Simulation summary

At the r2SCAN meta-GGA level, lead hafnium oxide (PbHfO3) [#33] shows an E_form of -2.75 eV atom⁻¹.
At the r2SCAN meta-GGA level, Cu9K2S6 [#89] shows an E_form of -0.46 eV atom⁻¹.
According to r2SCAN meta-GGA, ZnK2S2 [#72] has an E_form of -1.27 eV atom⁻¹.
Experimentally, CaCrO4 (I41/amd) has a formation enthalpy of -1379 kJ/mol (298.15 K). According to r²SCAN+rVV10, calcium chromate(VI) (CaCrO4) [#141] has an E_form of -2.56 eV atom⁻¹.
At the r2SCAN meta-GGA level, scheelite lithium yttrium fluoride shows an E_form of -4.06 eV atom⁻¹.
As measured, KH2PO4 (I-42d) has a formation enthalpy of -1568 kJ/mol (298 K). At the r2SCAN meta-GGA level, KH2PO4 [Fdd2] shows an E_form of -1.97 eV atom⁻¹.
According to r2SCAN meta-GGA, sodium barium orthovanadate (NaBaVO4) [#156] has an E_form of -2.82 eV atom⁻¹.
According to r²SCAN+rVV10, BeZnS2 [#156] has an E_form of -1.05 eV atom⁻¹.
Experiment gives CuI (F-43m) a formation enthalpy of -67.8 kJ/mol (298.15 K). At the r²SCAN+rVV10 level, gamma-cuprous iodide shows an E_form of -0.17 eV atom⁻¹.
At the r²SCAN+rVV10 level, HgPd2Ac2 [#59] shows an E_form of -0.77 eV atom⁻¹.
According to DFT (PBE), InHgPt2 [#123] has an E_form of -0.18 eV atom⁻¹.
According to r²SCAN+rVV10, InPt4La [#216] has an E_form of -0.89 eV atom⁻¹.